Simulation summary

- Li2Se (Fdd2): PET-OMat-S (machine-learned potential) (remark: without LO-TO splitting) highest zone-center phonon frequency 420 cm⁻¹
- Zr2S (P6_3/mmc, #194), ε = +1.5% along [0001], all other strain components zero: PET-OMAD-S (machine-learned potential) energy relative to the unstrained cell 2.939 meV/atom, uniaxial stress, positive in tension 3.158 GPa
- Al2Ga2InAs5 (I-4m2, #119), -3% uniaxial deformation along [110]: HSE (remark: without LO-TO splitting) highest zone-center phonon frequency 392 cm⁻¹
- PbHf2SiO8 (Cmm2, #35): BEEF-vdW volume 11.9 Å³ per atom